Calculated properties

crystal  symmetry  case  functional  remark  CBM effective mass [m₀]  measured
YInN2  R-3m  -  WC  -  0.18  -
rock-salt RbI  Fm-3m  at 1.5 GPa  DFT (r2SCAN)  -  0.33  RbI (Fm-3m) at ambient pressure: electron mass = 0.72 m_e (polaron mass, cyclotron resonance)
scandium aluminate perovskite  -  -1.5% axial strain in the [001] direction  DFT (PBEsol)  doubtful: the differences between the cells may be largely numerical noise or rounding  2.76  -
8H-zinc sulphide  -  -0.8% (0001) biaxial strain  DFT (LDA)  -  0.17  unstrained ZnS (phase not stated): electron mass = 0.28 m_e (at Γ)
hieratite (potassium fluorosilicate)  -  -  PBE+D3  -  0.57  -
monoclinic ordered GaTe0.25Se0.5S0.25  Cm, #8  +2.4% (001) biaxial strain  DFT (PBEsol)  -  0.19  -
BaSrZr2O6  P4/mmm  +2.4% biaxial strain in the (001) plane  DFT (PBEsol)  -  0.50  -
SnSi2C3  Imm2  -  DFT (PBE)  -  0.28  -
α-molybdenum(VI) oxide  -  sheared by +5.4% between the [010] and [100] axes  rev-vdW-DF2  -  0.95  -
NaLiTa2O6  Cmmm  -  DFT (r2SCAN)  -  0.45  -
trigonal O8Si2SnZr  P3m1, #156  -  DFT (PBE)  -  1.20  -
rhombohedral Ba2HgIn2O6  R-3m, #166  -  DFT (PBEsol)  -  0.21  -
trigonal BGaInN3  P3m1, #156  -  DFT (PBEsol)  -  0.17  -
NaGaTe2  I-42d  -  DFT (PBEsol)  -  0.19  -
cubic perovskite LAO  -  -  DFT (PBEsol)  -  0.56  -
tetragonal O4Sn3Zn  P4mm, #99  -  rVV10  doubtful  0.73  -